IrCp(CO)2 adsorbed on Ir(111) precovered with 5.0 O per nm², in-plane cell area 1.61 nm² by rev-vdW-DF2 (remark: an adsorbate's ring lies on the surface, and has nearly left its metal) → minimum Ir-Ir bond length between adsorbate and surface 2.57 Å, nearest-neighbour C_ads–Ir_surf distance 2.00 Å, r$_{max}$(C–C), adsorbate-internal bonds 1.52 Å, longest Ir–C bond in the adsorbed species 2.14 Å, longest C–O bond in the adsorbed species 1.18 Å